Simulation summary

We ran RPBE on r2SCAN+rVV10 geometries on a Pca2_1 ZrO2(001) ferroelectric capacitor with Co-terminated CoSi2(001) electrodes under short-circuit boundary conditions (8 cation planes thick, fluorite-type CoSi2 strained to fit the film, abrupt single-domain model, polarization counted from cubic fluorite) (remark: not checked against measurements) and found that its E⊥ in the film (normal to the film plane, negative if opposing P) is 8.3 MV/cm. We ran PBEsol on r2SCAN+rVV10 geometries on an MFM capacitor at V = 0 (film: Pca21 Hf0.5Zr0.5O2 (001), both electrodes: W (110)) (8 cation planes thick, ordered alloy, bcc W strained to fit the film, abrupt single-domain model, polarization counted from cubic fluorite, with Ta in place of the metal of the electrode's first plane at its top interface, polarized toward the top interface) (remark: not checked against measurements) and found that its E⊥ in the film (normal to the film plane, negative if opposing P) is -0.3 MV/cm. We ran r2SCAN+rVV10 on an MFM capacitor at V = 0 (film: Pca21 HfO2 (001), both electrodes: Mo (110)) (8 cation planes thick, bcc Mo strained to fit the film, abrupt single-domain model, polarization counted from cubic fluorite, with 1/2 O removed for each outermost cation at its top interface, polarized away from the top interface) (remark: not checked against measurements) and found that its E⊥ in the film (normal to the film plane, negative if opposing P) is 4.5 MV/cm. When a short-circuited stack of SrO-terminated SrRuO3(001) bottom electrode, tetragonal P4mm BaTiO3 (001) film and Pd(001) top electrode (17 cation planes thick, ending in TiO2, cubic perovskite SrRuO3 and fcc Pd strained to fit the film, abrupt single-domain model, polarized away from the top interface, reached by spontaneous reversal from the opposite polarity) is calculated with TASK on r2SCAN+rVV10 geometries (remark: not checked against measurements; sensitive to spin; a band edge is near the Fermi level in r2SCAN+rVV10, so carriers may spill into the film), the E⊥ in the film (normal to the film plane, negative if opposing P) is -1.0 MV/cm. When a short-circuited TaC(111)/Ga0.67Sc0.33N(0001)/TaC(111) capacitor with a wurtzite film and Ta-terminated electrodes (8 cation planes thick, ordered alloy with zigzag chains of the rarer cation, rock-salt TaC strained to fit the film, abrupt single-domain model) is calculated with PBEsol on r2SCAN+rVV10 geometries (remark: not checked against measurements; a band edge may be pinned at the Fermi level), the E⊥ in the film (normal to the film plane, negative if opposing P) is -4.2 MV/cm. When a short-circuited metal-ferroelectric-metal capacitor of P4mm KNbO3(001) with SrO-terminated SrMoO3(001) as the metal (17 cation planes thick, ending in NbO2, cubic perovskite SrMoO3 strained to fit the film, started as one domain, polarity named as it started) is calculated with PBEsol on r2SCAN+rVV10 geometries (remark: not checked against measurements; the film split into two opposed domains, so its polarization and field are only means; sensitive to the k-mesh; carriers spilled into the film in r2SCAN+rVV10, so barriers and fields reflect a pinned band edge, not the interface; rough, as the potential in the film isn't linear), the E⊥ in the film (normal to the film plane, negative if opposing P) is 0.0 MV/cm. When the Rh(111)/Pca2_1-Hf0.5Zr0.5O2(111)/Rh(111) junction in short circuit (6 cation planes thick, ordered alloy, fcc Rh strained to fit the film, abrupt single-domain model, polarization counted from cubic fluorite, with 1/2 H added for each outermost cation at its top interface, polarized away from the top interface) is calculated with TASK on r2SCAN+rVV10 geometries (remark: not checked against measurements), the E⊥ in the film (normal to the film plane, negative if opposing P) is 0.1 MV/cm. When a shorted capacitor with a tetragonal PbTiO3 (001) ferroelectric layer (P4mm) on SrRuO3(001) and under SrMoO3(001), each electrode SrO-terminated at the film (17 cation planes thick, ending in TiO2, cubic perovskite SrRuO3 and cubic perovskite SrMoO3 strained to fit the film, abrupt single-domain model, polarized away from the top interface, reached by spontaneous reversal from the opposite polarity) is calculated with TASK on r2SCAN+rVV10 geometries (remark: not checked against measurements; carriers spilled into the film in r2SCAN+rVV10, so barriers and fields reflect a pinned band edge, not the interface), the E⊥ in the film (normal to the film plane, negative if opposing P) is -4.0 MV/cm. When the IrO2/o-Hf0.5Zr0.5O2/IrO2 stack in short circuit ((001)-oriented Pca2_1 film, O-terminated (100) electrodes) (8 cation planes thick, ordered alloy, rutile IrO2 strained to fit the film, abrupt single-domain model, polarization counted from cubic fluorite, with 1/2 O added and 1/2 H added for each outermost cation at its top interface, polarized away from the top interface) is calculated with TASK on r2SCAN+rVV10 geometries (remark: not checked against measurements), the E⊥ in the film (normal to the film plane, negative if opposing P) is -13.0 MV/cm. When a shorted capacitor of wurtzite Al0.67Sc0.33N (0001) on Ti-ended TiN(111) and under W(110) (8 cation planes thick, ordered alloy with zigzag chains of the rarer cation, rock-salt TiN and bcc W strained to fit the film, abrupt single-domain model, polarized away from the top interface) is calculated with r2SCAN+rVV10 (remark: not checked against measurements; the bottom electrode is strained by up to 5.6%), the E⊥ in the film (normal to the film plane, negative if opposing P) is 4.4 MV/cm. We ran PBEsol on r2SCAN+rVV10 geometries on an Ir(110)/m-Hf0.5Zr0.5O2(001) (P21/c)/Ir(110) capacitor under short-circuit boundary conditions (8 cation planes thick, ordered alloy, clamped to the polar phase's lattice, twofold axis a along the polar phase's long axis, fcc Ir strained to fit the film, abrupt single-domain model) (remark: not checked against measurements) and found that its OOP electric field magnitude in the film is 0.0 MV/cm. When a shorted capacitor of polar (Pca21) Hf0.5Zr0.5O2 (001) between Ta-ended TaN(111) electrodes (8 cation planes thick, ordered alloy, rock-salt TaN strained to fit the film, abrupt single-domain model, polarization counted from cubic fluorite, with 1/2 O removed for each outermost cation at its top interface, polarized away from the top interface) is calculated with RPBE on r2SCAN+rVV10 geometries (remark: not checked against measurements; an electrode reconstructed), the E⊥ in the film (normal to the film plane, negative if opposing P) is 3.1 MV/cm. We ran PBEsol on r2SCAN+rVV10 geometries on a VN(110)/FE-Hf0.5Zr0.5O2(001) (Pca2_1)/VN(110) junction at zero bias (short circuit) (8 cation planes thick, ordered alloy, rock-salt VN strained to fit the film, single domain, polarization counted from cubic fluorite) (remark: not checked against measurements; the electrode is strained by up to 6.4%; an electrode reconstructed; an interface reacted) and found that its E⊥ in the film (normal to the film plane, negative if opposing P) is -0.6 MV/cm. When the Ag(111)/Pca2_1-ZrO2(111)/Ag(111) junction in short circuit (6 cation planes thick, fcc Ag strained to fit the film, abrupt single-domain model, polarization counted from cubic fluorite) is calculated with TASK on r2SCAN+rVV10 geometries (remark: not checked against measurements; the electrode is strained by up to 6.2%), the E⊥ in the film (normal to the film plane, negative if opposing P) is -3.7 MV/cm. When a RuAl(110)/FE-Hf0.5Zr0.5O2(001) (Pca2_1)/RuAl(110) junction at zero bias (short circuit) (8 cation planes thick, ordered alloy, CsCl-type RuAl strained to fit the film, abrupt single-domain model, polarization counted from cubic fluorite, with 1/2 O added for each outermost cation at its top interface, polarized toward the top interface) is calculated with TASK on r2SCAN+rVV10 geometries (remark: not checked against measurements), the E⊥ in the film (normal to the film plane, negative if opposing P) is 0.1 MV/cm. We ran PBEsol on r2SCAN+rVV10 geometries on a short-circuited HfN(111)/Zn0.67Mg0.33O(0001)/HfN(111) capacitor with a wurtzite film and Hf-terminated electrodes (8 cation planes thick, ordered alloy with zigzag chains of the rarer cation, rock-salt HfN strained to fit the film, single domain) (remark: not checked against measurements; an interface reacted; carriers spilled into the film in r2SCAN+rVV10, so barriers and fields reflect a pinned band edge, not the interface) and found that its E⊥ in the film (normal to the film plane, negative if opposing P) is -4.1 MV/cm.